First-principles data

(100)-oriented SrCu2As2 surface (P4/nmm, No. 129), 6.4 Å thin film / r²SCAN / density of electronic states g(E) within roughly 0.2 eV on either side of the Fermi level 0.447 states/eV per atom
(10-10)-oriented La3Au2Ag3 surface (P-62m, No. 189), 12.9 Å thin film / r²SCAN / computed energy gap 0.00 eV
(11-20)-oriented CoCu2 surface (P-6m2, No. 187), 3.7 Å thin film / r²SCAN / mean nearest-neighbor separation 2.377 Å / separation of the film's two opposite outermost atomic planes 2.427 Å / min. internuclear distance 2.195 Å
Mg3Cd3Se4Te2 (P3m1, No. 156), Bi_Te (next to 4 Cd), on 1 of 8 sublattice sites / DD-r²SCANH (remark: doubtful) / net spin magnetic moment per cell 0.000 μB / largest atomic spin magnetic moment 0.000 μB
(110)-oriented NiCuAl2 surface (Fm-3m, No. 225), 4.1 Å thin film / r²SCAN+rVV10 (remark: doubtful) / electron work function 4.82 eV
akimotoite (MgSiO3) (R-3), Ir substituting for Mg, 1 in 14 / DFT-LDA (remark: doubtful: it includes the strain energy of another functional's geometry) / energy of substitution 8.76 eV
SrAlVO5 (C2/c, No. 15), v_O^× (4-fold site), simulation box of 32 atoms / HSE / computed energy gap between occupied and unoccupied states 2.211 eV / net spin magnetic moment per cell 2 μB / largest atomic spin magnetic moment 1.258 μB
Rb2AgAuH6 (I4/mmm, No. 139), V_Ag^×, 40-atom supercell, elemental reference states / r²SCAN / formation enthalpy 1.60 eV